Simulation summary

r²SCAN run on Al₄NiCo₂ (P4/mmm) finished: formation energy from the elements = -0.48 eV atom⁻¹